Calculated properties

polar o-phase (Pca21) Hf₀.₅Zr₀.₅O₂ (101) film with 8 layers of metal ions and vacuum on both sides, polarization along the c axis, alternating Hf/Zr layers, NH₂⁻ added to the positive side and H⁺ to the negative side, 1 of each per 37 Å² surface cell by LDA on r2SCAN+rVV10 geometries (remark: not checked against measurements) => specific surface energy (mean of both faces, relative to the crystal and free NH3 at 0 K) 1.49 J m⁻², formation energy relative to monoclinic P21/c bulk and gas-phase NH₃ at 0 K 469.7 meV per cation, bulk energy of the parent phase with respect to monoclinic P21/c bulk 43.3 meV per cation, NH₃ uptake energy of the bare film, normalised to the number of charge pairs placed on its faces (negative if favourable) -2.622 eV
amorphous In-Ga mixed oxide with a molar In-to-Ga ratio of 1:2, H atom (of a hydroxyl; nearest O at 0.973 and 2.33 Å; its O has Ga at 1.89 Å (which has 4 O), Ga at 2.00 Å (5 O)) at an O vacancy holding two H (charge +2; as one H on metal and a hydroxyl; the missing O was bonded to 4 Ga; nearest metals Ga at 1.8 Å, Ga at 2.0 Å, Ga at 2.2 Å, Ga at 2.2 Å and Ga at 3.3 Å) by DFT (r2SCAN) (remark: such values missed their lab check, which had only other elements; a learned potential made the glass) => NQCC C_Q for ²H 0.273 MHz, asymmetry η_Q of the quadrupole coupling tensor 0.12
gas-phase dissociative electron attachment e⁻ + Fe(C2Me2)(CO)3 → Fe(C2Me2)(CO)2⁻ + CO, C2Me2: 2-butyne by PBE0-D3(BJ)//ωB97X-D3(BJ) (remark: not checked against measurements; the double hybrid and the other functionals disagree) => thermodynamic threshold energy at 0 K -0.16 eV
the gas-phase dissociative electron attachment e⁻ + PH2(SMe) → PH2⁻ + SMe by B2GP-PLYP-D3(BJ)//ωB97X-D3(BJ) (remark: not checked against measurements) => thermodynamic threshold energy at 0 K 1.53 eV
clean Cu(111), HfI4 adsorbed on a full inhibitor layer of acetylacetone (enol) (bound by Hacac → C5H7O2* + ½ H2; 2.7 per nm²), less one molecule per cell,, 10 Pa gas pressure, 1.48 nm² cell by transition-state theory on optB88-vdW//r2SCAN+rVV10 (remark: not checked against measurements; the inhibitors move aside, over an unknown barrier; with estimated vibrations) => log10 of the equilibrium fractional coverage by the intact molecule at 250 °C, ignoring reactions 0.0
Cl-terminated Si(100)-(2×1), one Cl per surface dimer atom, HfCl4 adsorbed, in-plane cell area 1.18 nm² by r2SCAN+rVV10 => μ_cell(after adsorption) − μ_cell(before adsorption), positive for the positive end outward -0.08 e Å, ZPVE contribution to the adsorption energy 0.01 eV, ΔS_ads^harm at 250 °C, 1 bar -157 J/(mol K)
amorphous AlN, one Ne atom by PBE0-D3(BJ) on r2SCAN+rVV10 geometries (remark: not checked against measurements; a learned potential made the glass) => activation energy for permeation, from the gas phase to the top of the easiest path through the glass (median of 5 cells) 4.11 eV
amorphous In2O3, O atom (bonded to 4 In; 3.77 Å from the defect) at interstitial H (charge +1; as a hydroxyl; nearest metals In at 2.6 Å, In at 2.6 Å, In at 2.8 Å, In at 2.8 Å and In at 3.5 Å) by LAK on r2SCAN geometries (remark: such values missed their lab check; a learned potential made the glass) => ¹⁷O QCC (C_Q) 2.16 MHz
CH₄ adsorbed on chlorinated rutile TiO₂(110) with 2.6 terminal and 2.6 bridging Cl per nm², coverage 0.87 × 10¹⁴ cm⁻², molecular state by r2SCAN+rVV10 => Bader net charge on the adsorbed molecule or its fragments 0.02 e, vacuum-level change caused by the adsorbate -0.14 eV
gas-phase dissociative electron attachment e⁻ + GeMe3(vinyl) → GeMe2(vinyl) + CH3⁻ by CCSD(T)//ωB97X-D3(BJ) (remark: not checked against measurements) => thermodynamic threshold energy at 0 K 3.37 eV
rutile modification of TiO₂, (101) film strained 50% of the way to the lattice of WO2, space group P1, the ideal rutile cell's axes, single domain at 0 K and fixed strain by DFT-PBEsol (remark: the same calculation in r2SCAN+rVV10 missed its lab check; undoped rutile TiO2 comes out much too soft) => static relative permittivity ε_r (lowest principal value) 116, intermediate principal static relative permittivity 152, largest principal zero-frequency dielectric constant 402
bare W(110), Mo(C6H6)2 adsorbed on a full inhibitor layer of bis(dimethylamino)dimethylsilane (bound by SiMe2(NMe2)2 → SiC4H12N* + C2H6N*; 1.3 per nm²), 1.48 nm² cell by optB88-vdW//r2SCAN+rVV10 (remark: not checked against measurements; a structure isn't fully relaxed) => molecular E_ads, negative for exothermic adsorption -0.72 eV
Ru(0001), with a quarter layer of O in hcp hollows (2×2), after adsorbing 4.0 Cl per nm², reaction Cl(g) → Cl(surface), 1.01 nm² cell by r2SCAN+rVV10 (remark: this method missed its lab check; a rebuilt layer, which a real surface needn't reach) => coverage-averaged reaction energy, 0 → this coverage -3.68 eV
Ga vacancy near the interface of Al2O3 on GaN(0001), in GaN, 6.1 Å from interface 1 (GaN (0001), Ga face, against Al₂O₃), 4 N neighbours by DFT (r2SCAN) (remark: one site in one model; shallow levels aren't counted; the defect moves or rebonds away from this site) => equilibrium charge state with E_F = E_VBM of GaN 3 e, charge state with the lowest formation energy for E_F at the CBM of GaN -3 e
ZnO (wurtzite), (0001) film, +3% biaxial strain, homogeneous polarization switching via the h-BN-like structure by DFT (r2SCAN) (remark: the same calculation in r2SCAN+rVV10 missed its lab check; real films switch at far lower fields) => theoretical intrinsic coercivity from the steepest slope of the polarization-reversal path, forward 15.6 MV/cm, intrinsic coercive field from the maximum slope of the switching path, backward 15.6 MV/cm
dinickel germanide [No. 62], r2SCAN-optimized geometry with lattice parameters b < a < c by LAK + Boltzmann transport with a constant mean free path (remark: the same calculation in r2SCAN missed its lab check; the mean Hall coefficient's sign depends on the scattering that is assumed) => low-field Hall coefficient R_0 for H ∥ a at T = 295 K -0.359 ×10⁻¹⁰ m³/C, low-field Hall coefficient R_0 for H ∥ b at T = 295 K -2.03 ×10⁻¹⁰ m³/C, low-field ordinary Hall coefficient R_H at 295 K for B ∥ c -0.045 ×10⁻¹⁰ m³/C, orientationally averaged weak-field ordinary Hall coefficient at 295 K -0.810 ×10⁻¹⁰ m³/C
amorphous In-Ga-Zn oxide (In:Ga:Zn = 3:1:1), O atom (neighbours Ga at 1.83 Å (which has 3 O), In at 2.10 Å (6 O), In at 2.21 Å (5 O); 3.01 Å from the defect) at an O vacancy (charge +1; the missing O was bonded to 2 In, 1 Ga and 1 Zn; nearest metals Ga at 1.6 Å, In at 2.2 Å, In at 2.3 Å, Zn at 2.6 Å and Ga at 3.2 Å) by DFT (r2SCAN) (remark: a learned potential made the glass; the structure isn't a minimum in HSE06; it may ionize in a larger cell; this form is never the stable one in HSE06) => s contribution to the local spin moment in the PAW sphere 0.005 electrons, p-orbital spin population in the atom's PAW sphere 0.041 electrons
CH₂CH* → C₂H₂* + H* on the Al-terminated θ-CuAl₂(001) surface by rev-vdW-DF2 => length of the breaking C-H bond in the transition state 1.82 Å, transition-state imaginary-mode wavenumber with immobile slab atoms, sign dropped 592 1/cm, Q_ads^TS (Bader, net) -2.28 e, ZPE correction to the forward barrier -0.16 eV
β-Si₃N₄(0001) functionalized with Si-H (6.0 nm⁻²) and NH (6.0 nm⁻²), butanethiol adsorbed, in-plane cell area 1.50 nm² by r2SCAN+rVV10 (remark: not checked against measurements) => molecular E_ads, negative for exothermic adsorption -0.56 eV
nickel [No. 225], substitutional Al (Ni site) at the 1/2⟨110⟩ dislocation of edge character, 1/2⟨110⟩(111) slip system, dislocation line along ⟨112⟩, one defect every 8.7 Å along the dislocation by RPBE (remark: the same calculation in r2SCAN missed its lab check) => E_b to the dislocation, positive if attractive 0.16 eV
Ruddlesden-Popper Sr3Ti2O7 with 2 Al for Ti and 1 O vacancy in 2 formula units, lowest arrangement found, stress-free, space group Cmmm, the ideal Ruddlesden-Popper cell's axes a ≤ b, single domain at 0 K and fixed strain by DFT (LDA) (remark: the same calculation in r2SCAN+rVV10 missed its lab check) => differential permittivity along b averaged over fields from −1 to +1 MV/cm 24.1, change in polarization along b on applying 1 MV/cm 2.04 μC/cm2, b-axis energy storage density (ESD) at 1 MV/cm 1.03 J/cm³
gas-phase dissociative electron attachment e⁻ + Si(NMe2)(OMe)2 → Si(OMe)2 + NMe2⁻ by PBE0-D3(BJ)//ωB97X-D3(BJ) (remark: not checked against measurements) => thermodynamic threshold energy at 0 K 1.57 eV
gallium monoarsenide [No. 216], ordered Sb-for-As substitution (1 per 8 As sites), cell formula Ga₈As₇Sb, SG F4̄3m, charge 0, shear plane (111), shear direction [112̄], other σ_ij = 0 by DFT (r2SCAN) => elastic strain energy per atom at a shear strain of 1.4% 0.7 meV atom⁻¹, elastic strain energy per atom at a shear strain of 3.5% 3.4 meV atom⁻¹, elastic strain energy per atom at a shear strain of 7% 12.7 meV atom⁻¹, elastic strain energy per atom at a shear strain of 10.5% 27.3 meV atom⁻¹, elastic strain energy per atom at a shear strain of 14% 46.5 meV atom⁻¹, elastic strain energy per atom at a shear strain of 17.5% 69.5 meV atom⁻¹
the gas-phase dissociative ionization e⁻ + PF2Br → PFBr⁺ + F + 2 e⁻ by CCSD(T)//ωB97X-D3(BJ) (remark: not checked against measurements) => thermodynamic threshold energy at 0 K 13.82 eV
the gas-phase reaction Al(CH3CH(CH3)O)(CH3)2 + SiH(NH2)3 → AlH(CH3CH(CH3)O)(CH3) + Si(CH3)(NH2)3, second reactant: a molecular model of a hydride on nitride; surface modeled: silicon nitride by PBE0-D3(BJ)//ωB97X-D3(BJ) (remark: not checked against measurements; the pair has a much lower bound form, so the molecule may stay on the site instead) => enthalpy of reaction at 298 K -3.7 kJ/mol
Al(CH₃CH(CH₂)CH₃)F₂* → AlF₂* + CH₃CH(CH₂)CH₃* on CoAl(110) (mixed Al/Co termination) by harmonic transition-state theory on r2SCAN+rVV10//rev-vdW-DF2 (remark: the same calculation in rev-vdW-DF2 missed its lab check on barriers; an earlier saddle may be higher; no saddle was found on the path; the slab's lower magnetic state isn't used) => log10 of the forward rate constant in s⁻¹ at 200 °C 13.0, log10 of the forward rate constant in s⁻¹ at 300 °C 13.1, log10 of the forward rate constant in s⁻¹ at 400 °C 13.1, log10 of the reverse reaction rate per site in s⁻¹ at unit coverages and 300 °C 8.8, log10 of the fraction of gas-phase collisions with the surface that lead to reaction at 300 °C 0.0
bare NiSi(010) surface, indexed in Pnma with b as the shortest axis, MoCl5 adsorbed on a full inhibitor layer of aniline (bound by aniline → C6H6N* + H*; 2.7 per nm²), less one molecule per cell,, in-plane cell area 1.13 nm² by optB88-vdW//r2SCAN+rVV10 (remark: not checked against measurements; includes a rearrangement of the surface; the slab has a lower form) => molecular E_ads, negative for exothermic adsorption -2.89 eV
a shorted capacitor of polar (Pca21) HfO2 (001) between V(110) electrodes, 8 cation planes thick, bcc V strained to fit the film, abrupt single-domain model, polarization counted from cubic fluorite by LDA on r2SCAN+rVV10 geometries (remark: the same calculation in r2SCAN+rVV10 missed its lab check; includes any change in the interface's bonding) => n-type SBH difference between polarization states (away from minus toward the electrode) 0.26 eV
aluminum and vanadium co-doped tetragonal-phase ZrO₂ (P42/nmc), at 9.38% and 9.38% of cation sites, respectively, fully relaxed Zr₂₆Al₃V₃O₆₄ supercell, one special quasi-random structure by DFT (LDA) (remark: not checked against measurements; the tetragonal cell is distorted, and is tetragonal only on average; the cell is held, and may deform if free) => tr(ε_∞)/3 5.64
CsCl-type RhAl(110) surface with an annealed, randomly deposited O coverage of 15.9 nm⁻², arithmetic mean, n = 2 samples, simulation cell 100 Å² in area by LAK + Boltzmann transport (remark: the same calculation in r2SCAN missed its lab check on pure metals; a wider cell would probably scatter more) => degree of diffuse electron scattering, 1 - p (0 when purely specular) 0.453, resistivity size-effect coefficient per surface, Δρ × t, thick-film limit, average over current directions 13.26 μΩ cm nm, resistivity size-effect coefficient per surface, Δρ × t, thick-film limit, transport along [001] 15.17 μΩ cm nm, resistivity size-effect coefficient per surface, Δρ × t, thick-film limit, transport along [11̄0] 11.55 μΩ cm nm
gaseous AlHFCl, name: chlorofluorohydridoaluminium by ωB97X-D3(BJ) => net Hirshfeld charge on the Al atom 0.63 e, net Hirshfeld charge on the H atom -0.13 e, net Hirshfeld charge on the F atom -0.30 e, net Hirshfeld charge on the Cl atom -0.20 e
O₂ dissociation (O₂* → 2 O*) on Ir(111) with 2.9 preadsorbed CH₂CHCH₂ per nm², slab cell with a surface area of 1.03 nm² by harmonic transition-state theory on RPBE//rev-vdW-DF2 (remark: any barrier to entering the layer is left out) => log10 of the reactive sticking coefficient at 300 °C, neglecting site blocking by the layer 0.0